Relaxed structures from a DFT study of these cases:
- C on O's site with added H near the interface of amorphous HfO2 on amorphous InGa3Zn2O8
- C on O's site near the interface of amorphous HfO2 on amorphous InGa3Zn2O8

They can include metastable forms and reference structures, such as a clean host or a free molecule. Learned potentials proposed many of the starting structures, and made any amorphous part.

A periodic cell (CGa30Hf40In10O159Zn20, charge +1, net moment 1 μB), relaxed in r2SCAN:
260
Lattice="11 0 0 0 11 0 0 0 25.96" pbc="T T T"
O 6.32 8.39 -0.002
Ga 0.872 4.845 0.214
O 0.596 1.295 0.339
Ga 1.818 9.326 0.558
O 4.303 10.983 0.646
O 4.508 5.731 0.723
O 0.622 7.956 0.763
O 3.47 8.458 0.908
Zn 4.761 1.888 0.989
O 10.263 5.82 0.951
In 9.682 2.456 1.065
O 7.681 9.963 1.342
Zn 7.261 0.856 1.742
O 1.82 5.499 1.704
O 7.164 5.874 1.701
Zn 7.086 7.972 1.793
In 9.764 9.842 1.847
O 0.994 10.34 1.915
Ga 1.359 1.287 2.095
O 3.12 2.014 2.133
O 6.217 2.621 2.133
Zn 5.706 4.574 2.113
Ga 4.501 9.776 2.091
O 0.543 3.026 2.332
Ga 0.486 6.775 2.281
O 9.064 7.797 2.317
O 9.307 0.889 2.466
Ga 8.876 5.626 2.524
In 3.445 6.775 2.464
O 8.887 3.739 2.561
Zn 2.601 3.819 2.671
O 5.225 8.082 2.849
O 5.745 0.065 2.995
O 1.674 7.879 3.154
O 4.199 4.892 3.352
O 3.312 10.177 3.446
Zn 7.552 2.86 3.641
O 10.559 5.804 3.571
Zn 4.019 1.016 3.674
Ga 1.478 9.688 3.725
Ga 0.096 4.053 3.836
O 1.145 0.782 4.03
O 10.269 9.672 4.005
O 8.115 6.107 4.246
In 10.054 0.823 4.502
O 1.832 4.205 4.53
In 9.041 7.972 4.497
Ga 6.716 10.685 4.493
Ga 5.441 7.921 4.698
O 7.089 8.922 4.694
O 3.414 6.884 4.839
O 7.979 1.033 4.927
O 10.164 2.995 5.023
O 6.552 3.612 5.057
Ga 3.374 5.038 5.107
O 3.684 2.023 5.209
Ga 7.16 5.244 5.509
O 1.584 9.354 5.582
O 5.862 6.5 5.741
O 5.865 0.254 6.026
In 1.886 1.37 5.968
Zn 5.043 2.949 6.137
Ga 2.7 8.028 6.064
O 4.501 8.736 6.275
O 10.793 0.386 6.541
O 9.677 7.94 6.491
Zn 10.964 9.367 6.638
Ga 7.445 1.159 6.769
Ga 10.358 3.441 6.789
O 3.971 4.547 6.774
Ga 4.693 10.397 7.114
O 7.932 5.213 7.195
O 0.999 2.746 7.283
O 3.016 0.129 7.358
O 10.464 5.178 7.353
Zn 5.561 7.335 7.405
O 6.283 2.361 7.558
O 9.035 2.361 7.613
Ga 9.107 6.616 7.646
O 1.958 7.444 7.653
O 8.285 10.795 7.786
Ga 9.917 0.653 8.205
Zn 0.9 5.893 8.239
O 7.389 7.572 8.291
In 7.602 3.741 8.637
O 0.323 9.888 8.64
O 5.756 10.107 8.599
Ga 4.026 4.719 8.662
Ga 7.489 9.38 8.794
Ga 2.126 10.444 8.817
O 4.477 6.77 8.886
Zn 1.611 2.672 9.02
O 3.611 2.909 9.077
Zn 5.401 1.862 9.182
O 5.774 4.606 9.31
O 10.102 6.984 9.311
Ga 2.792 7.479 9.365
O 2.321 5.499 9.541
O 3.364 9.26 9.458
O 1.871 0.82 9.971
In 6.358 6.503 10.012
Ga 10.7 8.737 9.993
O 9.896 1.069 10.056
O 8.898 9.414 10.097
O 7.163 2.335 10.171
Ga 4.89 9.906 10.419
O 8.143 5.011 10.455
O 4.819 0.734 10.559
O 1.339 7.852 10.583
O 6.436 8.684 10.593
O 1.146 3.175 10.819
Ga 8.264 1.11 10.949
Ga 9.515 6.18 10.947
In 3.305 2.055 11.094
Zn 0.453 0.442 11.164
Ga 1.855 4.9 11.342
O 3.527 4.086 11.641
O 10.932 5.267 11.71
Ga 7.92 9.165 11.7
Zn 7.39 3.685 11.763
O 0.05 9.594 11.817
O 5.481 6.404 11.878
O 4.374 9.398 12.147
O 7.45 10.911 12.152
In 10.517 3.027 12.259
C 8.476 7.322 12.366
O 8.549 2.182 12.469
Ga 1.218 8.092 12.461
Ga 4.839 4.871 12.56
O 2.119 6.337 12.779
O 3.135 1.156 12.918
Zn 5.387 8.003 12.861
O 0.273 1.168 12.994
O 6.1 3.679 13.155
O 8.016 6.741 13.318
Zn 10.365 10.402 13.443
O 1.282 3.7 13.468
O 10.757 7.474 13.506
Zn 3.463 10.32 13.483
O 9.678 4.218 13.825
Hf 0.25 5.493 13.895
O 2.243 8.673 13.989
Hf 7.367 0.966 14.082
Hf 1.919 1.981 14.23
O 4.269 5.255 14.309
O 8.818 10.763 14.593
Hf 3.163 6.898 14.656
O 5.007 7.883 14.741
O 5.717 1.864 15.031
Zn 9.751 7.861 15.095
O 0.175 10.318 15.19
O 6.167 10.47 15.156
O 8.536 2.165 15.332
Hf 5.302 3.804 15.262
O 1.66 5.703 15.344
O 2.976 10.972 15.303
O 3.202 2.913 15.544
Hf 8.892 4.182 15.731
O 7.026 4.912 15.683
O 10.083 5.905 15.67
O 0.726 1.788 15.873
O 8.129 8.115 16.049
Hf 9.95 0.792 16.079
Hf 1.659 9.459 16.13
Hf 4.727 0.532 16.31
Hf 6.184 8.691 16.258
O 2.727 7.662 16.551
O 10.982 8.07 16.747
O 0.019 3.996 16.982
Hf 0.68 6.137 17.098
Hf 1.885 2.956 17.227
O 5.282 3.937 17.256
O 4.654 9.665 17.253
O 5.503 7.125 17.489
O 9.838 10.379 17.552
O 8.449 4.264 17.705
O 6.014 1.07 17.757
O 3.517 1.722 17.881
O 9.606 1.829 17.852
Hf 6.771 5.484 17.883
Hf 8.963 8.516 17.91
O 2.078 10.16 17.872
O 2.191 4.824 18.019
O 7.199 9.504 18.086
Hf 3.702 8 18.402
O 1.068 1.773 18.697
O 8.166 6.78 18.686
Hf 5.271 2.733 18.915
Hf 10.093 3.618 18.853
O 10.75 5.725 18.881
O 1.705 7.504 19
Hf 10.203 0.457 19.236
Hf 2.709 0.457 19.376
Hf 6.581 10.994 19.435
O 6.148 4.63 19.566
O 3.894 6.374 19.635
O 10.117 8.354 19.583
O 7.002 2.051 19.856
Hf 1.816 5.605 19.94
O 3.563 9.397 19.946
O 4.685 0.916 20.056
O 8.509 10.757 20.149
O 8.876 4.472 20.229
O 0.847 10.687 20.179
O 0.751 3.91 20.318
O 9.89 2.067 20.47
O 4.141 3.412 20.462
Hf 9.459 6.423 20.456
Hf 0.892 8.702 20.553
O 6.255 9.799 21.081
O 2.37 1.572 21.159
Hf 4.758 5.288 21.23
Hf 7.637 3.283 21.322
O 0.412 6.724 21.281
O 8.097 7.66 21.33
Hf 0.577 2.321 21.545
O 2.693 5.593 21.753
Hf 4.426 9.026 21.86
Hf 8.219 9.594 21.885
O 5.339 7.17 22
O 10.352 9.435 21.977
Hf 4.199 1.997 22.067
O 6.642 4.882 22.062
O 2.334 8.41 22.054
O 9.143 5.653 22.432
O 6.221 2.132 22.502
O 4.194 10.937 22.518
O 4.242 3.971 22.93
O 8.69 2.825 22.98
Hf 7.279 6.655 22.964
O 0.474 3.493 23.137
Hf 1.663 6.752 23.098
O 0.464 0.938 23.226
O 7.331 8.664 23.548
O 8.756 10.751 23.527
Hf 10.751 10.152 23.804
Hf 9.642 4.398 23.931
O 3.179 1.697 24.04
O 0.369 8.184 23.968
O 4.307 8.894 24.002
Hf 7.095 2.176 24.412
O 3.134 6.36 24.399
O 0.34 5.778 24.515
O 5.828 5.96 24.479
O 6.075 0.277 24.641
Hf 3.928 10.828 24.558
Hf 1.269 2.192 24.67
O 8.55 6.42 24.708
Hf 4.151 4.482 24.828
O 1.913 10.252 24.94
O 8.065 3.846 25.168
Hf 7.532 9.982 25.183
O 5.427 2.985 25.396
Hf 10.213 7.345 25.404
Hf 4.671 7.45 25.376
O 10.693 3.491 25.533
O 2.341 3.821 25.493
O 9.648 9.393 25.546
Zn 7.209 5.43 25.823
O 8.185 1.205 25.873

A periodic cell (CGa30Hf40In10O159Zn20, charge +2), relaxed in r2SCAN:
260
Lattice="11 0 0 0 11 0 0 0 25.96" pbc="T T T"
O 6.315 8.392 0.002
Ga 0.875 4.848 0.209
O 0.593 1.295 0.344
Ga 1.815 9.33 0.557
O 4.508 5.733 0.734
O 4.302 10.984 0.653
O 0.608 7.97 0.778
O 3.466 8.458 0.914
Zn 4.755 1.889 0.983
O 10.262 5.824 0.957
In 9.683 2.452 1.063
O 7.681 9.959 1.348
Zn 7.255 0.852 1.735
O 1.817 5.498 1.708
O 7.166 5.871 1.703
Zn 7.087 7.967 1.786
In 9.765 9.838 1.843
O 0.997 10.342 1.925
Ga 1.361 1.285 2.095
O 3.121 2.012 2.144
O 6.208 2.624 2.139
Zn 5.692 4.579 2.091
Ga 4.499 9.774 2.09
O 0.545 3.019 2.342
Ga 0.485 6.775 2.284
O 9.061 7.797 2.328
O 9.309 0.884 2.468
Ga 8.88 5.625 2.518
In 3.443 6.774 2.457
O 8.896 3.736 2.57
Zn 2.595 3.82 2.671
O 5.224 8.08 2.853
O 5.748 0.065 3
O 1.674 7.873 3.166
O 4.195 4.891 3.359
O 3.319 10.171 3.456
Zn 7.54 2.872 3.626
O 10.559 5.804 3.577
Zn 4.019 1.015 3.674
Ga 1.484 9.684 3.725
Ga 0.092 4.051 3.835
O 1.144 0.776 4.045
O 10.265 9.67 4.015
O 8.12 6.103 4.25
In 10.054 0.823 4.493
O 1.826 4.202 4.541
In 9.041 7.968 4.496
Ga 6.72 10.677 4.489
Ga 5.44 7.913 4.694
O 7.088 8.915 4.713
O 3.415 6.887 4.848
O 7.984 1.023 4.929
O 10.171 2.989 5.03
O 6.566 3.595 5.077
Ga 3.365 5.043 5.104
O 3.679 1.994 5.23
Ga 7.162 5.237 5.502
O 1.59 9.364 5.588
O 5.86 6.487 5.735
O 5.866 0.254 6.021
In 1.882 1.34 5.977
Zn 5.033 2.951 6.128
Ga 2.703 8.034 6.066
O 4.506 8.732 6.276
O 10.781 0.375 6.543
O 9.684 7.931 6.494
Zn 10.969 9.361 6.636
Ga 7.438 1.167 6.755
Ga 10.368 3.437 6.789
O 3.962 4.545 6.773
Ga 4.703 10.395 7.106
O 7.947 5.207 7.185
O 0.989 2.706 7.298
O 3.025 0.106 7.373
O 10.473 5.163 7.381
Zn 5.56 7.326 7.393
O 6.276 2.361 7.553
O 9.031 2.368 7.608
Ga 9.112 6.61 7.647
O 1.966 7.456 7.663
O 8.271 10.804 7.776
Ga 9.904 0.658 8.189
Zn 0.901 5.911 8.251
O 7.39 7.559 8.276
In 7.589 3.749 8.62
O 0.357 9.875 8.631
O 5.752 10.088 8.595
Ga 4.022 4.719 8.657
Ga 7.489 9.369 8.771
Ga 2.151 10.429 8.842
O 4.478 6.777 8.874
Zn 1.617 2.671 9.028
O 3.615 2.91 9.079
Zn 5.401 1.863 9.175
O 5.772 4.619 9.291
O 10.1 6.981 9.312
Ga 2.802 7.477 9.376
O 2.329 5.498 9.541
O 3.369 9.255 9.539
O 1.877 0.821 9.968
O 9.907 1.068 10.029
In 6.349 6.512 10.007
Ga 10.715 8.736 9.974
O 8.925 9.425 10.037
O 7.17 2.356 10.154
O 8.125 5.043 10.439
Ga 4.929 9.902 10.445
O 4.832 0.733 10.548
O 1.33 7.834 10.577
O 6.486 8.678 10.564
O 1.136 3.173 10.817
Ga 8.286 1.147 10.928
Ga 9.514 6.185 10.957
In 3.312 2.045 11.096
Zn 0.46 0.445 11.16
Ga 1.848 4.894 11.343
O 3.512 4.069 11.647
O 10.921 5.256 11.701
Ga 7.975 9.2 11.65
Zn 7.396 3.713 11.76
O 5.4 6.418 11.834
O 0.041 9.59 11.794
O 7.494 10.927 12.112
O 4.545 9.437 12.211
In 10.529 3.032 12.285
C 8.461 7.366 12.322
O 8.565 2.215 12.438
Ga 1.2 8.08 12.454
Ga 4.823 4.874 12.552
O 2.095 6.321 12.77
O 3.105 1.116 12.895
Zn 5.452 7.96 12.915
O 0.262 1.159 12.98
O 6.097 3.694 13.131
O 7.871 6.812 13.225
Zn 10.372 10.394 13.436
O 1.266 3.687 13.484
O 10.723 7.472 13.488
Zn 3.501 10.298 13.491
O 9.653 4.244 13.813
Hf 0.244 5.495 13.899
O 2.253 8.668 13.946
Hf 7.363 0.955 14.08
Hf 1.927 1.959 14.236
O 4.268 5.26 14.3
O 8.819 10.752 14.576
Hf 3.162 6.904 14.654
O 5.003 7.88 14.768
O 5.719 1.873 15.015
Zn 9.761 7.872 15.107
O 0.176 10.307 15.179
O 6.176 10.48 15.156
O 8.536 2.157 15.314
Hf 5.308 3.812 15.259
O 1.658 5.713 15.341
O 2.978 10.969 15.295
O 3.205 2.901 15.532
Hf 8.896 4.176 15.738
O 7.032 4.91 15.675
O 10.081 5.907 15.668
O 0.724 1.777 15.867
O 8.129 8.115 16.047
Hf 9.947 0.783 16.075
Hf 1.663 9.464 16.137
Hf 4.726 0.547 16.313
Hf 6.187 8.703 16.276
O 2.734 7.676 16.541
O 10.986 8.071 16.745
O 0.014 3.994 16.973
Hf 0.676 6.136 17.103
Hf 1.882 2.956 17.225
O 5.278 3.943 17.248
O 4.65 9.681 17.255
O 5.505 7.134 17.498
O 9.838 10.376 17.546
O 8.445 4.263 17.705
O 6.019 1.079 17.751
O 9.607 1.828 17.842
O 3.517 1.723 17.874
Hf 6.771 5.489 17.885
Hf 8.964 8.514 17.913
O 2.062 10.173 17.871
O 2.186 4.823 18.015
O 7.201 9.507 18.084
Hf 3.702 7.999 18.406
O 1.068 1.783 18.694
O 8.167 6.781 18.687
Hf 5.271 2.74 18.913
Hf 10.092 3.616 18.855
O 10.747 5.722 18.88
O 1.703 7.502 18.992
Hf 10.201 0.457 19.233
Hf 6.579 0 19.434
Hf 2.707 0.464 19.378
O 6.145 4.636 19.562
O 3.891 6.375 19.635
O 10.119 8.354 19.582
O 6.999 2.055 19.857
Hf 1.815 5.604 19.943
O 3.554 9.399 19.944
O 4.684 0.92 20.052
O 8.508 10.758 20.146
O 8.875 4.472 20.23
O 0.844 10.692 20.179
O 0.749 3.912 20.321
O 9.889 2.068 20.465
O 4.141 3.414 20.461
Hf 9.46 6.423 20.459
Hf 0.894 8.706 20.55
O 6.252 9.8 21.077
O 2.368 1.574 21.159
Hf 4.758 5.291 21.23
Hf 7.637 3.284 21.325
O 0.414 6.726 21.28
O 8.097 7.66 21.332
Hf 0.575 2.32 21.547
O 2.694 5.595 21.754
Hf 4.424 9.029 21.859
Hf 8.216 9.595 21.883
O 5.337 7.173 22.002
O 10.351 9.436 21.977
Hf 4.199 1.999 22.066
O 6.641 4.884 22.062
O 2.334 8.412 22.054
O 9.143 5.654 22.436
O 6.22 2.135 22.507
O 4.195 10.939 22.519
O 4.241 3.971 22.929
O 8.691 2.824 22.982
Hf 7.278 6.657 22.964
O 0.475 3.491 23.142
Hf 1.664 6.756 23.096
O 0.464 0.938 23.228
O 7.324 8.667 23.548
O 8.752 10.752 23.529
Hf 10.747 10.155 23.801
Hf 9.645 4.396 23.93
O 3.181 1.7 24.043
O 0.372 8.188 23.973
O 4.304 8.896 24.003
Hf 7.096 2.178 24.414
O 3.131 6.358 24.406
O 0.341 5.781 24.519
O 5.824 5.959 24.485
O 6.075 0.28 24.65
Hf 3.93 10.832 24.558
Hf 1.27 2.191 24.672
O 8.548 6.43 24.711
Hf 4.149 4.481 24.823
O 1.915 10.259 24.946
O 8.069 3.847 25.17
Hf 7.53 9.979 25.182
O 5.428 2.99 25.403
Hf 10.214 7.346 25.403
Hf 4.668 7.452 25.372
O 10.695 3.493 25.538
O 2.343 3.818 25.501
O 9.645 9.394 25.55
Zn 7.212 5.432 25.821
O 8.184 1.209 25.883

A periodic cell (CGa30Hf40In10O159Zn20, charge -1, net moment 1 μB), relaxed in r2SCAN:
260
Lattice="11 0 0 0 11 0 0 0 25.96" pbc="T T T"
O 6.26 8.397 0.016
Ga 0.867 4.841 0.179
O 0.647 1.34 0.391
Ga 1.804 9.367 0.555
O 4.511 5.74 0.738
O 4.268 10.989 0.659
O 0.477 8.103 0.84
O 10.274 5.835 0.933
O 3.433 8.455 0.912
Zn 4.777 1.883 0.994
In 9.756 2.444 1.107
O 7.706 9.966 1.302
Zn 7.299 0.858 1.7
O 1.829 5.518 1.66
O 7.173 5.859 1.703
Zn 7.07 7.975 1.789
In 9.795 9.802 1.815
O 1.059 10.378 1.946
Ga 1.416 1.298 2.144
O 6.228 2.621 2.136
Zn 5.71 4.572 2.085
Ga 4.496 9.774 2.093
O 3.167 2.034 2.186
Ga 0.504 6.777 2.257
O 9.012 7.775 2.337
O 0.597 3.044 2.385
O 9.351 0.855 2.463
Ga 8.881 5.618 2.538
In 3.467 6.767 2.475
O 8.894 3.729 2.553
Zn 2.634 3.848 2.705
O 5.227 8.081 2.865
O 5.771 0.059 2.956
O 1.708 7.857 3.143
O 4.241 4.904 3.379
O 10.582 5.806 3.548
O 3.348 10.168 3.488
Zn 7.557 2.864 3.635
Zn 4.062 1.01 3.721
Ga 1.504 9.66 3.738
Ga 0.162 4.081 3.89
O 10.309 9.643 3.965
O 1.174 0.763 4.068
O 8.161 6.054 4.293
Ga 6.749 10.659 4.446
In 10.084 0.796 4.508
In 9.063 7.952 4.494
O 1.896 4.298 4.555
Ga 5.452 7.888 4.729
O 7.105 8.896 4.672
O 8.01 1.002 4.903
O 3.468 6.907 4.871
O 10.242 2.971 5.028
O 6.592 3.58 5.088
Ga 3.467 5.06 5.174
O 3.668 2.002 5.258
Ga 7.21 5.201 5.574
O 1.613 9.306 5.59
O 5.883 6.443 5.739
O 5.838 0.278 5.917
In 1.896 1.258 6.022
Ga 2.768 8.03 6.136
Zn 5.055 2.915 6.174
O 4.58 8.704 6.335
O 9.779 7.889 6.428
O 10.817 0.337 6.553
Ga 7.43 1.133 6.743
Zn 0.015 9.326 6.701
Ga 10.441 3.424 6.802
O 4.067 4.536 6.847
Ga 4.73 10.407 7.077
O 1.055 2.674 7.304
O 7.922 5.219 7.298
O 10.534 5.169 7.269
O 3.009 0.007 7.372
Zn 5.686 7.238 7.458
O 9.086 2.34 7.552
O 6.311 2.351 7.56
Ga 9.088 6.672 7.638
O 2.075 7.43 7.723
O 8.304 10.79 7.721
O 7.442 7.752 8.124
Ga 9.902 0.651 8.2
Zn 0.91 5.92 8.275
O 5.772 10.497 8.556
In 7.697 3.61 8.69
O 0.388 9.798 8.655
Ga 4.208 4.643 8.792
O 4.584 6.643 8.926
Ga 7.423 9.475 8.851
Ga 2.185 10.307 8.881
Zn 1.758 2.628 9.012
O 3.751 2.84 9.129
Zn 5.463 1.532 9.176
O 10.225 6.912 9.185
Ga 2.872 7.383 9.477
O 5.979 4.55 9.609
O 2.375 5.46 9.594
O 3.472 9.178 9.559
O 1.947 0.74 9.963
O 9.944 1.054 10.03
Ga 10.654 8.684 10.015
O 7.199 1.998 10.064
O 8.927 9.476 10.068
In 6.326 6.601 10.28
O 8.938 4.08 10.433
O 6.383 8.931 10.451
O 1.334 7.847 10.607
Ga 9.58 5.841 10.716
Ga 4.833 9.916 10.692
O 4.843 0.734 10.812
O 1.183 3.1 10.775
Ga 8.332 0.884 10.994
Zn 0.49 0.409 11.137
In 3.285 1.991 11.203
C 8.187 6.939 11.262
Ga 1.865 4.793 11.393
Zn 7.221 3.442 11.524
O 3.551 4.015 11.692
O 0.031 5.274 11.688
Ga 7.909 8.814 11.727
O 4.938 6.708 11.885
O 0.049 9.586 11.864
In 10.271 3.112 11.988
O 7.742 10.662 12.241
O 4.471 9.383 12.397
O 8.323 2.073 12.499
Ga 4.728 5.061 12.535
Ga 1.116 8.03 12.496
O 10.961 1.267 12.815
O 2.102 6.317 12.843
O 2.788 0.924 12.925
O 6.256 4.148 12.959
Zn 5.628 8.056 13.185
O 1.301 3.69 13.356
O 10.603 7.39 13.464
O 7.479 8.337 13.524
Zn 10.334 10.395 13.465
Zn 3.418 10.215 13.65
O 9.716 4.163 13.807
Hf 0.258 5.491 13.868
Hf 7.414 0.796 14.079
Hf 1.54 1.912 14.103
O 2.086 8.613 14.077
O 4.304 5.223 14.391
Zn 8.883 7.451 14.496
O 5.718 2.016 14.686
Hf 3.162 6.902 14.703
O 8.908 10.658 14.759
Hf 5.761 4.006 15.027
O 4.878 7.94 14.989
O 0.517 10.783 15.054
O 8.455 2.12 15.342
O 6.104 10.615 15.276
O 1.667 5.631 15.375
O 3.014 2.41 15.504
O 3.283 10.569 15.546
O 7.35 5.046 15.586
O 10.088 5.919 15.625
O 0.372 2.189 15.764
Hf 9.152 4.066 15.804
Hf 9.93 0.833 16.113
Hf 4.601 0.974 16.102
O 7.955 7.808 16.192
Hf 1.552 9.446 16.151
Hf 6.183 8.838 16.382
O 2.675 7.646 16.608
O 10.985 8.092 16.713
O 5.422 3.935 17.016
Hf 1.826 2.975 17.148
O 10.966 4.1 17.079
Hf 0.685 6.191 17.072
O 5.481 7.177 17.544
O 10.139 10.366 17.506
O 5.952 1.203 17.602
O 8.449 4.266 17.725
Hf 9.138 8.475 17.743
Hf 6.864 5.629 17.782
O 9.51 1.816 17.894
O 3.5 1.868 17.895
O 4.957 9.699 17.906
O 7.506 9.698 17.867
O 2.16 10.064 17.902
O 2.192 4.808 18.02
Hf 3.689 8.077 18.416
O 1.046 1.756 18.558
O 8.239 6.837 18.707
Hf 5.285 2.838 18.786
Hf 10.053 3.634 18.904
O 10.757 5.758 18.914
O 1.66 7.507 18.999
Hf 6.406 10.919 19.187
Hf 10.075 0.4 19.255
Hf 2.683 0.484 19.31
O 6.081 4.769 19.405
O 10.137 8.43 19.551
O 3.842 6.45 19.664
O 6.923 2.094 19.787
Hf 1.785 5.612 19.914
O 4.638 0.918 19.983
O 3.272 9.411 20.092
O 8.355 10.792 20.107
O 0.782 10.778 20.189
O 0.735 3.886 20.324
O 8.868 4.517 20.287
O 4.199 3.432 20.426
O 9.864 2.065 20.463
Hf 9.464 6.496 20.452
Hf 0.973 8.761 20.509
O 6.136 9.729 20.908
O 2.375 1.588 21.128
Hf 4.749 5.318 21.159
Hf 7.609 3.246 21.278
O 0.408 6.782 21.278
O 8.057 7.681 21.329
Hf 0.569 2.269 21.519
O 2.665 5.583 21.74
Hf 8.089 9.627 21.8
Hf 4.377 9.038 21.86
O 10.257 9.465 21.93
Hf 4.22 1.999 21.989
O 6.642 4.898 21.975
O 5.29 7.17 22.012
O 2.286 8.432 22.146
O 6.232 2.129 22.503
O 9.134 5.724 22.507
O 4.247 10.954 22.522
O 8.711 2.785 22.922
O 4.247 3.96 22.896
Hf 7.226 6.676 22.954
O 0.494 3.457 23.117
Hf 1.634 6.756 23.07
O 0.426 0.924 23.23
O 7.14 8.723 23.466
O 8.654 10.755 23.482
Hf 10.652 10.143 23.733
Hf 9.68 4.34 23.839
O 3.175 1.704 24.012
O 0.337 8.201 23.967
O 4.26 8.912 24.018
Hf 7.108 2.206 24.405
O 3.096 6.347 24.407
O 0.303 5.781 24.499
O 5.783 5.959 24.466
Hf 3.928 10.852 24.557
O 6.076 0.313 24.704
Hf 1.28 2.158 24.666
Hf 4.144 4.473 24.778
O 8.425 6.688 24.758
O 8.022 3.97 25.002
O 1.918 10.302 24.952
Hf 7.488 9.936 25.136
O 5.428 3.001 25.402
Hf 4.617 7.447 25.367
Hf 10.185 7.351 25.385
O 10.672 3.487 25.517
O 2.329 3.814 25.465
O 9.595 9.421 25.488
Zn 7.212 5.504 25.804
O 8.223 1.323 25.887
